DFT results

compound & space group & method & static permittivity & observed \\
\hline
BaGaH$_5$ & P2$_1$ & r²SCAN & 8.8 & - \\
LiNd2HO3 & Immm & r²SCAN & 24.5 & - \\
YbMoO4Cl & P-1 & r²SCAN and HSE06 & 8.8 & - \\
Sr$_2$In$_2$O$_5$ & C2/m & r²SCAN & 14.0 & - \\
La$_2$CoGaO$_6$ & R-3 & r²SCAN+U & 24.5 & - \\
NaSi3BO8 & P-1 & r²SCAN & 5.8 & - \\
BaSc$_2$F$_8$ & C2 & r²SCAN & 10.0 & - \\
GeSi7O16 & P3121 & r²SCAN & 4.7 & - \\
Sr$_2$Ag$_2$SeSF$_2$ & P4mm & r²SCAN & 17.2 & - \\
ZnCoON & P4/nmm & r²SCAN and HSE06 & 12.1 & - \\
Fe$_3$(BO$_3$)$_2$ & Pnnm & r²SCAN+U and HSE06 & 9.9 & - \\
chalcopyrite Ga$_2$AsP & - & r²SCAN & 12.3 & - \\
LaInO$_3$ & P6$_3$/mmc & r²SCAN & 19.3 & LaInO3 (perovskite, Pnma): static permittivity 39 \\
Hf$_2$SeS$_3$ & P-3m1 & r²SCAN and r²SCAN+rVV10 & 26.8 & - \\
CsTiF$_4$ & P4/nmm & r²SCAN+U and HSE06 & 8.0 & - \\
InO(OH) & Pmn2$_1$ & r²SCAN & 10.3 & - \\
HfGeO$_4$ & I4$_1$/amd & r²SCAN & 13.6 & - \\
SrGeO$_3$ & C2/c & r²SCAN & 9.7 & SrGeO3 (perovskite, Pm-3m): static permittivity 100 (approximate, powdered compact, capacitance at 100 kHz, decompressed high-pressure phase, far-IR reflectivity and capacitance) \\
CaBi2Te4 & R-3m & r²SCAN and r²SCAN+rVV10 & 36.7 & - \\
graftonite-type Mn$_3$(PO$_4$)$_2$ & P2$_1$/c & r²SCAN+U and HSE06 & 10.4 & - \\
Ag$_2$MnSiS$_4$ & I-42m & r²SCAN and HSE06 & 7.9 & - \\
KPb2(CO3)2F & P63/mmc & r²SCAN and r²SCAN+rVV10 & 30.5 & - \\
KPrP$_4$O$_{12}$ & P2$_1$ & r²SCAN & 6.4 & - \\
CuAu-ordered Ga$_2$SbAs & P-4m2 & r²SCAN and r²SCAN+rVV10 & 15.9 & - \\